Computed values

Compound & System & Theory & Remark & ¹³⁹La Fermi contact hyperfine coupling [MHz] & Anisotropic HF constant b of ¹³⁹La (defined by A∥ = a + 2b) [MHz] \\
\hline
A-type lanthana & pair made of a native O interstitial and Ge incorporated on the La sublattice, charge +2, spin 1/2, about C1 symmetry, nucleus: La with 7 O at 2.31 to 2.72 Å, 3.64 Å from the atom with the most spin & r2SCAN on HSE06 geometries & the isotropic part lacks core polarization & 14.7 & 9.25 \\